Simulation summary

Crystal, System, Method, Ground-spin-state multiplicity
gaseous NCl2, -, ωB97M-V//PBE0-D3(BJ), 2
gaseous Ir(hfac)(chd), "chd: 1,3-cyclohexadiene, hfac: hexafluoroacetylacetonato", ωB97M-V//PBE0-D3(BJ), 1